Simulation summary

hydroxylated wurtzite ZnO(0001) (5.6 bridging OH/nm²), reaction MoCl5 → MoCl4* + Cl* at a full inhibitor layer of (dimethylamino)trimethylsilane (bound by SiMe3(NMe2) + H* → SiC3H9* + C2H7N; 2.8 per nm²), surface cell area 1.44 nm² by HSE06-D3(BJ)//r²SCAN+rVV10 (remark: not checked against measurements; the polar slab has an unscreened field; the top may be a constrained point on the way into the layer) → saddle-point energy relative to the isolated reactants 0.16 eV, shift of the transition-state energy by the inhibitor, inhibited less uninhibited surface, each at its best site 4.86 eV
clean (0001) facet of Ru, reaction Ru(tmm)(CO)3 → C7H5O3Ru* + H* (by C-H scission; Ru(tmm)(CO)3 = tricarbonyl(trimethylenemethane)ruthenium) at a full inhibitor layer of octylphosphonic acid (bound by OctPO3H2 → PC8H18O3* + ½ H2; 5.7 per nm²), less one molecule per cell,, surface cell area 1.57 nm² by rev-vdW-DF2//r²SCAN+rVV10 (remark: not checked against measurements; from a constrained structure, not a true saddle; the reference layer relaxed to a lower form) → saddle-point energy relative to the isolated reactants 3.23 eV, surface reaction barrier starting from the adsorbed state 3.78 eV, shift of the transition-state energy by the inhibitor, inhibited less uninhibited surface, each at its best site 6.26 eV
clean (111) facet of Cu, reaction Ru(C6H6)(chd) → C12H13Ru* + H* (by C-H scission; Ru(C6H6)(chd) = (benzene)(1,3-cyclohexadiene)ruthenium) at a full inhibitor layer of aniline (bound by aniline → C6H6N* + ½ H2; 5.4 per nm²), surface cell area 1.48 nm² by rev-vdW-DF2//r²SCAN+rVV10 (remark: not checked against measurements; a surface atom is drawn up, over an unknown barrier; from a constrained structure, not a true saddle) → saddle-point energy relative to the isolated reactants 2.82 eV, surface reaction barrier starting from the adsorbed state 3.24 eV, shift of the transition-state energy by the inhibitor, inhibited less uninhibited surface, each at its best site 2.51 eV
w-CoO(0001) with a bridging OH density of 5.7 × 10¹⁴ cm⁻² (Co native oxide model), reaction Ru(tmm)(CO)3 → Ru(tmm)(CO)2* + CO (Ru(tmm)(CO)3 = tricarbonyl(trimethylenemethane)ruthenium) at a full inhibitor layer of (dimethylamino)trimethylsilane (bound by SiMe3(NMe2) + H* → SiC3H9* + C2H7N; 2.8 per nm²), less one molecule per cell,, surface cell area 1.40 nm² by rev-vdW-DF2//r²SCAN+rVV10 (remark: not checked against measurements; this method nearly closes the oxide's gap) → saddle-point energy relative to the isolated reactants 1.17 eV, surface reaction barrier starting from the adsorbed state 1.81 eV, shift of the transition-state energy by the inhibitor, inhibited less uninhibited surface, each at its best site 0.27 eV, final-state energy with products adsorbed, relative to reactants at infinite separation 0.83 eV, ΔE<sub>r</sub> for non-interacting reactants going to non-interacting products 0.72 eV
amine-functionalized monoclinic HfO<sub>2</sub>(001) bearing 3.8 bridging NH<sub>2</sub> and 3.8 bridging OH groups per square nanometer, reaction O-H* + SiMe3(NMe2) → O-SiMe3* + HNMe2 (SiMe3(NMe2) = (dimethylamino)trimethylsilane), surface cell area 1.06 nm² by HSE06-D3(BJ)//r²SCAN+rVV10 (remark: r2SCAN+rVV10 missed its lab check on barriers; an approximate top, which may be no true saddle; the slab has a lower form) → saddle-point energy relative to the isolated reactants 1.19 eV
clean (110) facet of Mo, reaction MoO2Cl2 → MoO2Cl2* (between the inhibitors) at a full inhibitor layer of CF3C2H4SH (bound by CF3C2H4SH → C3H4SF3* + ½ H2; 5.9 per nm²), surface cell area 1.54 nm² by optB88-vdW//r²SCAN+rVV10 (remark: not checked against measurements; the inhibitors move aside, over an unknown barrier; the top may be a constrained point on the way into the layer) → saddle-point energy relative to the isolated reactants 2.93 eV
OH-terminated amorphous Al<sub>2</sub>O<sub>3</sub> (7.2 OH nm⁻²), reaction O-H* + MoO2(acac)2 → O-MoO2(acac)* + Hacac (MoO2(acac)2 = bis(acetylacetonato)dioxomolybdenum) at a full inhibitor layer of (dimethylamino)trimethylsilane (bound by SiMe3(NMe2) + H* → SiC3H9* + C2H7N; 2.7 per nm²), less one molecule per cell,, surface cell area 1.11 nm² by HSE06-D3(BJ)//r²SCAN+rVV10 (remark: not checked against measurements; one patch of a glass that a learned potential made; the slab has a lower form) → saddle-point energy relative to the isolated reactants -0.67 eV, final-state energy with products adsorbed, relative to reactants at infinite separation -1.85 eV, ΔE<sub>r</sub> for non-interacting reactants going to non-interacting products -1.03 eV
bare TiN(100), reaction C4H10O3P* + H2 → BuPO3H2 + H* at a full inhibitor layer of butylphosphonic acid (bound by BuPO3H2 → PC4H10O3* + ½ H2; 5.6 per nm²), 1.78 nm² cell by rev-vdW-DF2//r²SCAN+rVV10 (remark: r2SCAN+rVV10 missed its lab check on layers' densities and losses; a higher saddle may lie on the way) → saddle-point energy relative to the isolated reactants 2.60 eV, maximum activation energy from any minimum along the reaction path 1.37 eV
clean (111) facet of Rh, reaction [C4H9S]* + Ru(EtCp)2 → EtCp* + [C4H9S]Ru(EtCp) (Ru(EtCp)2 = bis(ethylcyclopentadienyl)ruthenium) at a full inhibitor layer of butanethiol (bound by BuSH → C4H9S* + ½ H2; 7.0 per nm²), surface cell area 0.99 nm² by rev-vdW-DF2//r²SCAN+rVV10 (remark: not checked against measurements; a structure isn't fully relaxed; a surface atom is drawn up, over an unknown barrier; an inhibitor lifts off the surface, over an unknown barrier; from a constrained structure, not a true saddle; its electronic state is in doubt; r2SCAN+rVV10's magnetism here may be an artefact) → saddle-point energy relative to the isolated reactants 4.52 eV, surface reaction barrier starting from the adsorbed state 5.05 eV
OH-terminated amorphous SiO<sub>2</sub> (4.1 OH nm⁻²), reaction O-H* + MoO2Cl2 → O-MoO2Cl* + HCl at a full inhibitor layer of octylphosphonic acid (bound by OctPO3H2 + OH* → PC8H18O3* + H2O; 4.1 per nm²), less one molecule per cell,, surface cell area 1.45 nm² by optB88-vdW//r²SCAN+rVV10 (remark: not checked against measurements; one patch of a glass that a learned potential made; the reference layer relaxed to a lower form; the slab has a lower form; the top may be a constrained point on the way into the layer) → saddle-point energy relative to the isolated reactants -0.26 eV
clean (110) facet of W, reaction Hf(NMe2)4 → C8H23HfN4* + H* (by C-H scission; Hf(NMe2)4 = tetrakis(dimethylamido)hafnium) at a full inhibitor layer of butanethiol (bound by BuSH → C4H9S* + ½ H2; 6.1 per nm²), less one molecule per cell,, surface cell area 1.48 nm² by r²SCAN+rVV10 (remark: not checked against measurements; a higher saddle may lie on the way; an unconfirmed saddle; the reference layer relaxed to a lower form) → saddle-point energy relative to the isolated reactants 2.22 eV, surface reaction barrier starting from the adsorbed state 2.88 eV, shift of the transition-state energy by the inhibitor, inhibited less uninhibited surface, each at its best site 5.84 eV
hydroxylated hexagonal La2O3(0001), with 10.0 OH per nm², reaction O-H* + MoCl5 → O-MoCl4* + HCl at a full inhibitor layer of aniline (bound by aniline + OH* → C6H6N* + H2O; 3.3 per nm²), 1.20 nm² cell by rev-vdW-DF2//r²SCAN+rVV10 (remark: not checked against measurements; a surface atom is drawn up, over an unknown barrier; from a constrained structure, not a true saddle; the reference layer relaxed to a lower form; the slab has a lower form; the surface has many forms, and lower ones may exist; the true top may be higher) → saddle-point energy relative to the isolated reactants 0.34 eV, shift of the transition-state energy by the inhibitor, inhibited less uninhibited surface, each at its best site 3.63 eV
amorphous MoO<sub>3</sub> slab with a surface OH density of 4.1 per nm², modeling the native oxide on molybdenum, reaction Ru(tmm)(CO)3 → Ru(tmm)(CO)2* + CO (Ru(tmm)(CO)3 = tricarbonyl(trimethylenemethane)ruthenium) at a full inhibitor layer of pyridine (bound by pyridine → C5H4N* + H*; 2.0 per nm²), less one molecule per cell,, surface cell area 1.46 nm² by r²SCAN+rVV10 (remark: not checked against measurements; from a constrained structure, not a true saddle; one patch of a glass that a learned potential made) → saddle-point energy relative to the isolated reactants 1.05 eV, surface reaction barrier starting from the adsorbed state 1.85 eV, shift of the transition-state energy by the inhibitor, inhibited less uninhibited surface, each at its best site 0.26 eV
a-Si<sub>2</sub>N<sub>2</sub>O surface with 1.7 NH<sub>2</sub> nm⁻², 3.4 OH nm⁻² and 3.4 NH nm⁻², reaction N-H* + Hf(NMe2)4 → N-Hf(NMe2)3* + HNMe2 (Hf(NMe2)4 = tetrakis(dimethylamido)hafnium) at a full inhibitor layer of (dimethylamino)trimethylsilane (bound by SiMe3(NMe2) + H* → SiC3H9* + C2H7N; 2.5 per nm²), less one molecule per cell,, surface cell area 1.18 nm² by rev-vdW-DF2//r²SCAN+rVV10 (remark: not checked against measurements; its edge-sharing tetrahedra may be unusually reactive; one patch of a glass that a learned potential made; the slab has a lower form) → saddle-point energy relative to the isolated reactants 0.69 eV, surface reaction barrier starting from the adsorbed state 1.44 eV, shift of the transition-state energy by the inhibitor, inhibited less uninhibited surface, each at its best site 1.54 eV, final-state energy with products adsorbed, relative to reactants at infinite separation 0.18 eV, ΔE<sub>r</sub> for non-interacting reactants going to non-interacting products -0.15 eV
bare Co(0001), reaction Ru(acac)2(CO)2 → Ru(acac)(CO)2* + acac* (Ru(acac)2(CO)2 = bis(acetylacetonato)dicarbonylruthenium), 1.47 nm² cell by rev-vdW-DF2//r²SCAN+rVV10 (remark: r2SCAN+rVV10 missed its lab check on barriers; a higher saddle may lie on the way) → saddle-point energy relative to the isolated reactants -0.95 eV
bare cubic TaN(100), distorted, reaction Ru(dmbd)(CO)3 → C9H9O3Ru* + H* (by C-H scission, on the surface's metal atoms; Ru(dmbd)(CO)3 = tricarbonyl(2,3-dimethylbutadiene)ruthenium), 1.54 nm² cell by rev-vdW-DF2//r²SCAN+rVV10 (remark: r2SCAN+rVV10 missed its lab check on barriers; a structure isn't fully relaxed; its electronic state is in doubt; other bonds change too; the ideal slab's distortion is peculiar to this cell) → saddle-point energy relative to the isolated reactants -1.71 eV